[r2SCAN+rVV10] hydroxylated (101) face of α-cristobalite SiO2 with 4.9 OH nm⁻² present as single silanols, band of the Hf-O stretch of OH bonded to Hf (the 3rd highest in wavenumber of 3 such; 2 modes per cell) at the reacting site before the step Hf-O-H* + SiCl4 → Hf-O-SiCl3* + HCl (earlier: HfCl4 binds at O-H and loses Cl as HCl, then H2O replaces the grafted group's Cl with OH, releasing HCl (three times)), cell area 1.6 nm² (remark: such values missed their lab check in r2SCAN+rVV10): harmonic wavenumber of the lowest mode in the band = 536 1/cm, max. harmonic freq. in the band = 552 1/cm, harmonic frequency (E ⊥ surface) = 538 1/cm, harmonic wavenumber ν̃ probed by an in-plane electric field = 546 1/cm
[r2SCAN+rVV10] Si(110) with adsorbed H covering the rest of the surface, band of the bend of SiH bonded to three Si (mixed with the bend of H bonded to Ge and Si; 2 modes per cell) at the reacting site after the step GeH3* → GeH* + H2(g) (at two bonded surface atoms (Si-GeH3 and Si-H)), cell area 1.3 nm² (remark: the product may have lower forms): harmonic wavenumber of the lowest mode in the band = 603 1/cm, max. harmonic freq. in the band = 635 1/cm
[r2SCAN+rVV10] bare β-Si3N4(0001), band of the rock of CH2 bonded to C and N (mixed with the rock of CH3 bonded to C; 3 modes per cell) at the reacting site after the step Hf(NEtMe)4 → Hf(NEtMe)3* + NEtMe*, 1.5 nm² cell (remark: such values missed their lab check in r2SCAN+rVV10; the product may have lower forms): harmonic wavenumber of the lowest mode in the band = 778 1/cm, max. harmonic freq. in the band = 798 1/cm